Simulation summary

Task: estimate the r2SCAN ΔSCF on r2SCAN+rVV10 geometries result for a surface Pd atom (bonded to 9 Pd, and to C of the adsorbate; 0.1 Å above the adsorbate-free surface's top heavy atom) beside intact adsorbed acetylacetone (enol) on bare Pd(111) slab (coverage 0.95 per nm²) (remark: its lab check passed, but had no case like this).
Answer: Pd 3d5/2 BE (vs. EF, one-point calibration to experiment) 335.49 eV, XPS chemical shift of Pd 3d5/2 from the substrate component 0.40 eV, initial-state contribution to the substrate-referenced palladium 3d5/2 binding-energy shift -0.08 eV and relaxation contribution to the Pd 3d5/2 chemical shift with respect to the substrate peak 0.48 eV